Computed values

Q: What does DFT-r2SCAN give for the ordered inverse spinel magnesium gallium oxide(110) surface (#91) (a half-occupied layer of Ga termination above MgGaO<sub>4</sub>)?
A: The surface energy γ is 1.36 J m⁻².

Task: estimate the DFT-r2SCAN result for a dilute Ga solute in CePd2Si2 (I4/mmm) (remark: it replaces Si).
Answer: ΔH<sub>soln</sub> (at solute saturation) -0.19 eV and solute-induced volume change 3.4 Å³ per solute atom

Q: What does r2SCAN with HSE06 band edges give for H in an interstitial position (H<sub>i</sub>) in B3 Ca4 K1 O9 (#40) (at the allowed chemical potentials that minimize its formation energy)?
A: The midgap formation energy is 1.35 eV.

Task: estimate the DFT-r2SCAN result for the C4 Sc1 Ta4(101) surface (#87) (Ta termination above C and Ta).
Answer: direction-averaged surface stress (tensile positive) 0.3 N/m